A Ga atom (bonded to 4 O; 3.53 Å from the defect) at an O vacancy holding one H (charge +1; as H on metal; the missing O was bonded to 1 In, 2 Ga and 1 Zn; nearest metals Ga at 1.9 Å, Ga at 2.2 Å, In at 2.3 Å, Zn at 2.5 Å and Ga at 3.0 Å) in amorphous InGaZnO₄ with a low mass density of 4.75 g cm⁻³ was studied in r2SCAN meta-GGA (remark: not checked against measurements; a learned potential made the glass; without the cell's charged background, about 0.2 eV higher per unit of positive charge; with the core hole its sign may differ), where its initial-state Ga 1s binding-energy shift (relative to its element's mean in the defect-free film) equals -0.01 eV and its initial-state Ga 1s binding-energy shift (relative to the same atom without the defect) equals 0.09 eV.